SOGGA predicts that ZrTi2Ag3Zn3In3 in Cmm2 has a ΔEf of -0.17 eV atom⁻¹. vdW-DF predicts that Pb2Zn2Se3Te in C2 has an average electron effective mass of 0.51 m_e. MACE-MPA-0+D3(BJ) (machine-learned potential) predicts that MgCdZnS3 in P1 has an average volume per atom of 22.2 A^3/atom. DFT-HSE06 predicts that Cd2Pb2ZnSe5 in R3m (lattice parameters set to Cd2Hg2ZnSe5 values) has a theoretical band-gap energy of 1.28 eV. PET-OMAD-S (machine-learned potential) predicts that Al2SSe2 in Imm2 has a ΔEf of -0.87 eV atom⁻¹. DFT-HSE06 gives SiSeS in I212121 a theoretical band-gap energy of 3.56 eV. DFT-PBEsol predicts that Ga5N4Sb in I-4m2 has a ΔEf of -0.30 eV atom⁻¹. SCAN+rVV10 gives CsGeAs in P3m1 (remark: doubtful: the gap is so narrow that the bands may be inverted) an average electron effective mass of 0.16 m_e. DFT-r2SCAN gives ordered Mg0.75Zn0.25O in Pmmm (uniaxial ε_[010] = -3%, ε⊥ = 0) a mean nearest-neighbour distance of 2.044 Å, a shortest Mg–neighbor distance in the first coordination shell of 2.044 Å and a longest Mg bond length in the first coordination shell of 2.113 Å. DFT-r2SCAN predicts that Mg4Te7O in R3 has a theoretical band-gap energy of 0.68 eV. B1WC predicts that HgGaBr4 in P-1 has a theoretical direct gap Eg,dir of 3.591 eV. DFT-PBEsol gives Ba2SrCaSe4 in P2/m a hole effective mass (harmonic mean over directions) of 0.442 m_e, a GH of 25.88 GPa, an aggregate Young's modulus Y (VRH) of 64.86 GPa, a polycrystalline Poisson's ratio ν (Hill average) of 0.253 and a longitudinal acoustic velocity (polycrystalline average) of 4.047 km s⁻¹.